First-principles data

[DFT (r2SCAN)] HfGeS [No. 139]: reflection dip wavelength λ_dip = 610 nm, reflectance at the dip = 35 %
[r2SCAN+rVV10] FrReCl6 [No. 15]: calculated energy gap including spin-orbit interaction = 0.00 eV
[r2SCAN+rVV10] PaAsS4 [No. 5]: in-plane conduction-band effective mass = 2.6 m_0, electron DOS mass mde = 7.3 m_0, effective conduction band density of states (300 K) = 5e+20 cm^-3, energy separation between the two lowest conduction bands = 0.06 eV, hole effective mass = 0.86 m_0, intralayer hole effective mass = 0.63 m_0
[hybrid DFT (HSE06)] C14H13BrN2OS [P-1]: calculated lowest direct bandgap = 3.51 eV, calculated energy gap including spin-orbit interaction = 3.48 eV
[r2SCAN + spin-orbit coupling] Cs2Sr2BiAs [P4mm]: valence-band spin splitting = 0.00 meV, SOC-induced conduction-band spin splitting = 0.00 meV, spin-splitting coefficient αCB = 0.15 eV Å
[DFT (r2SCAN)] CuMgP2O7 [C2]: shear modulus G = 58.4 GPa, elastic modulus = 151 GPa, Poisson ratio (ν) = 0.29, volumetric mass density = 3.69 g/cm3, bulk modulus B = 113 GPa, A^U = 0.91
[DFT (r2SCAN)] AgCu4F7 [No. 44]: stiffness coefficient c11 = 165 GPa, stiffness coefficient c12 = 51.3 GPa, stiffness coefficient c13 = 52.7 GPa, stiffness coefficient c22 = 105 GPa, stiffness coefficient c23 = 25.9 GPa, stiffness coefficient c33 = 62.6 GPa
[DFT (r2SCAN)] RaIr4S8 [No. 12]: Bader volume averaged over Ra sites = 28.1 Å3, Bader volume averaged over Ir sites = 15.8 Å3, Bader volume averaged over S sites = 19.0 Å3
[hybrid DFT (HSE06)] Tb3ReO7 [No. 38] (remark: 4f levels left out): calculated lowest direct bandgap = 1.75 eV
[r2SCAN+rVV10] C17H10N2O4 [P-1]: occupation n_2p per N atom = 3.5, N 2p-band center vs. VBM (occupied states) = -5.12 eV
[DFT (r2SCAN)] Sc3AsTe2 [No. 12]: electronic DOS at the Fermi energy = 0.58 per eV per atom
[DFT (r2SCAN)] BaHgPdF6 [No. 5]: cell volume per atom = 17.0 Å^3/atom